formula	symmetry	theory	computed electronic band gap [eV]
vanadium tetrafluoride	No. 65	DFT-HSE06	3.95